DFT results

[HSE06 (partly with r2SCAN force constants) + T-matrix and Boltzmann transport] ZnInGaO4 [R3m], point defect Y_Ga, ordered host, 1×10²⁰ defects per cm³ in charge state 0 (remark: the same calculation in r2SCAN missed its lab check; the real, disordered material conducts heat much less well): avg. phonon-defect scattering rate (ΔM only, f = 1.5 THz) = 0.041 ns⁻¹